Simulation summary

Formula & Space group & Case & Method & Interatomic distance of the Mo-Mo neighbours stretched most by the load at 0% strain in shear [Å] & Interatomic distance of the Mo-Mo neighbours stretched most by the load at 1.4% strain in shear [Å] & Interatomic distance of the Mo-Mo neighbours stretched most by the load at 3.5% strain in shear [Å] & Interatomic distance of the Mo-Mo neighbours stretched most by the load at 7% strain in shear [Å] & Interatomic distance of the Mo-Mo neighbours stretched most by the load at 10.5% strain in shear [Å] & Interatomic distance of the Mo-Mo neighbours stretched most by the load at 14% strain in shear [Å] \\
\hline
cubic Mo & Im-3m & sheared along [001] on (110), cell otherwise free to relax & r2SCAN & 2.729 & 2.747 & 2.777 & 2.831 & 2.889 & 2.952 \\